DFT results

NbAu5 (Cmmm, No. 65), -1.6% [001] uniaxial strain
functional: r2SCAN
density of states within about 0.2 eV of the Fermi energy: 0.775 states/eV per atom
energy relative to the unstrained structure: 0.432 meV per atom
axial stress under uniaxial loading (tensile positive): -0.702 GPa

Ge5Si2C (P3m1, No. 156), +0.75% [11-20] uniaxial strain
functional: r2SCAN
density of states within about 0.2 eV of the Fermi energy: 0.061 states/eV per atom
energy relative to the unstrained structure: 0.492 meV per atom
axial stress under uniaxial loading (tensile positive): 1.070 GPa

TiNiGa (P-62m, No. 189)
functional: r2SCAN
density of states within about 0.2 eV of the Fermi energy: 0.595 states/eV per atom

Zr3PdCu2Al3 (P-62m)
functional: PBEsol
density of states within about 0.2 eV of the Fermi energy: 0.500 states/eV per atom
GH: 73.33 GPa
modulus of elasticity (Hill average): 186.9 GPa
C11: 220.2 GPa
C12: 83.93 GPa
C13: 107.9 GPa